{"formula": "ordered Hf2Te0.5S0.5", "sg": "Amm2", "xc": "PET-OMat-S (machine-learned potential)", "volume [Å³ per atom]": 21.5}
{"formula": "MgZn3S2Se2", "sg": "Pm", "xc": "PET-OMat-S (machine-learned potential)", "volume [Å³ per atom]": 22.6}
{"formula": "ordered Ge0.8Sn0.2", "sg": "C2/m", "xc": "GGA-PBEsol", "volume [Å³ per atom]": 25.0}
{"formula": "In3La3NiPt2", "sg": "P-62m", "xc": "GGA-PBEsol", "volume [Å³ per atom]": 22.6}